DFT results

With DFT (r2SCAN), we obtain for Nb₂MoCr (No. 123) (remark: metallic, and in good metals electrons carry most of the heat) a Pugh's ductility index (B/G) of 2.77, a longitudinal sound velocity of 5.46 km/s, a S-wave velocity VS of 2.69 km/s, a vm of 3.02 km/s, a ΘD of 358 K and a minimum lattice thermal conductivity κ_min of 0.95 W m-1 K-1.

Calculations on ordered HfSe₁.₅S₀.₅ (No. 31) with r2SCAN+rVV10 yield a Pugh's ductility index (B/G) of 1.60, a longitudinal sound velocity of 3.02 km/s, a S-wave velocity VS of 1.76 km/s, a vm of 1.96 km/s, a ΘD of 200 K and a minimum lattice thermal conductivity κ_min of 0.43 W m-1 K-1.

With DFT (r2SCAN), we obtain for TiRuP (No. 62) (remark: metallic, and in good metals electrons carry most of the heat) a Pugh's ductility index (B/G) of 2.11, a longitudinal sound velocity of 7.22 km/s, a S-wave velocity VS of 3.89 km/s, a vm of 4.34 km/s, a ΘD of 541 K and a minimum lattice thermal conductivity κ_min of 1.5 W m-1 K-1.

With r2SCAN+rVV10, we obtain for Sn2TeS3 (C2/m) a Pugh's ductility index (B/G) of 1.65, a longitudinal sound velocity of 3.39 km/s, a S-wave velocity VS of 1.96 km/s, a vm of 2.18 km/s, a ΘD of 220 K and a minimum lattice thermal conductivity κ_min of 0.47 W m-1 K-1.

With DFT (r2SCAN), we obtain for LaYGa₃ (No. 63) (remark: metallic, and in good metals electrons carry most of the heat) a Pugh's ductility index (B/G) of 1.33, a longitudinal sound velocity of 4.90 km/s, a S-wave velocity VS of 3.01 km/s, a vm of 3.32 km/s, a ΘD of 343 K and a minimum lattice thermal conductivity κ_min of 0.73 W m-1 K-1.

Calculations on Mg3HgS4 (P-43m) with DFT (r2SCAN) yield a Pugh's ductility index (B/G) of 3.07, a longitudinal sound velocity of 4.89 km/s, a S-wave velocity VS of 2.33 km/s, a vm of 2.62 km/s, a ΘD of 273 K and a minimum lattice thermal conductivity κ_min of 0.65 W m-1 K-1.

Calculations on PrMnB₄ (No. 55) with DFT (r2SCAN) (remark: metallic, and in good metals electrons carry most of the heat) yield a Pugh's ductility index (B/G) of 1.03, a longitudinal sound velocity of 7.80 km/s, a S-wave velocity VS of 5.07 km/s, a vm of 5.56 km/s, a ΘD of 751 K and a minimum lattice thermal conductivity κ_min of 2.1 W m-1 K-1.

With DFT (r2SCAN), we obtain for ScMnNi (No. 74) (remark: metallic, and in good metals electrons carry most of the heat) a Pugh's ductility index (B/G) of 1.69, a longitudinal sound velocity of 5.82 km/s, a S-wave velocity VS of 3.34 km/s, a vm of 3.71 km/s, a ΘD of 448 K and a minimum lattice thermal conductivity κ_min of 1.1 W m-1 K-1.